orthorhombic HgCd2SeS2 [#36]
functional: r2SCAN+rVV10
ΔEf: -0.58 eV/atom

Heusler Au2ZrIn [Fm-3m]
functional: DFT (r2SCAN)
position of the strongest Raman peak: 83 cm-1

rhombohedral CdGaSbS [#160]
functional: HSE06 with spin–orbit coupling
σa/τ (undoped, 600 K): 0.0032 ×10¹⁸ per Ω m s
σa/τ (undoped, 900 K): 0.053 ×10¹⁸ per Ω m s
intrinsic σ/τ along c at 600 K: 0.0023 ×10¹⁸ per Ω m s
intrinsic σ/τ along c at 900 K: 0.040 ×10¹⁸ per Ω m s

orthorhombic SrCa2Te3 [#71], evaluated at temperature T = 300 K
functional: r2SCAN+rVV10
grain-interior phonon thermal conductivity parallel to a at 100 nm grain size: 4.1 W/m·K
κL along b in a single 100 nm grain: 5.0 W/m·K
c-axis κph within one 100 nm crystallite: 3.4 W/m·K

monoclinic FeO [#12]
functional: PBEsol+U
total (electronic + ionic) dielectric constant: 19.5
experimental value: FeO (NaCl type, Fm-3m): static permittivity 14.2

triclinic MgAl2Si6O16 [#1]
functional: DFT (r2SCAN)
maximum longitudinal piezoelectric stress coefficient: 0.18 C m⁻²
effective d33 along the optimum direction: 2.6 pC/N
absolute value of the hydrostatic piezoelectric charge coefficient: 3.0 pC/N
longitudinal piezoelectric g constant maximised over direction: 65.0 mV m/N
maximum piezoelectric coupling k² for the thickness mode: 0.9 %
maximum thickness-shear electromechanical coupling coefficient k²: 1.0 %

cubic Sn(SeO3)2 [#205]
functional: DFT (r2SCAN)
highest longitudinal-optic (LO) polar mode frequency: 867 cm-1

hexagonal Pt9Cu3B5 [#189]
functional: HSE06 with spin–orbit coupling
intrinsic S at T = 300 K (DOS scattering model): -10 μV K⁻¹
intrinsic S at T = 600 K (DOS scattering model): -19 μV K⁻¹
intrinsic S at T = 900 K (DOS scattering model): -25 μV K⁻¹

monoclinic Sr2Zn3(PO4)2(TeO3)2 [#14]
functional: hybrid DFT (HSE06)
ion-clamped dielectric constant: 3.18
refractive index: 1.78
optical anisotropy Δn: 0.106
R (below Eg): 0.079
electronic contribution to the polarizability: 31.6 Å³ per formula unit

tetragonal KAuSe2 [#127], evaluated at temperature T = 300 K
functional: r2SCAN+rVV10
median heat-carrier MFP: 20 nm
thermal-conductivity-weighted median phonon group velocity: 1.8 km/s
thermal-conductivity-weighted median phonon lifetime: 10 ps

monoclinic GeS [#11]
functional: r2SCAN with spin–orbit coupling
remark: The undoped crystal's own electrons and holes change the coefficient by 10 μV/K or more up to 10¹⁹ per cm³ at 600 K and up to 10¹⁹ at 900 K, and the second set's often at heavier doping and lower temperature too. Those values hang on the gap, and on giving electrons and holes the same relaxation time. r2SCAN usually makes a gap too narrow. HSE06 gives these bands a gap of 0.47 eV
intrinsic S at T = 300 K (DOS scattering model): -122 μV K⁻¹
intrinsic S at T = 600 K (DOS scattering model): -99 μV K⁻¹
intrinsic S at T = 900 K (DOS scattering model): -98 μV K⁻¹

double perovskite Cs2NaScF6
functional: DFT (r2SCAN)
remark: The zero-point shift is larger than 1.5 eV, far beyond any that we have tested, so it's doubtful
temperature derivative of the conduction band minimum energy at 300 K without thermal expansion: -1.73 meV/K
conduction band edge shift due to zero-point motion in a fixed cell: -851 meV
electron–phonon renormalisation of the conduction band minimum at 300 K with fixed lattice parameters: -1131 meV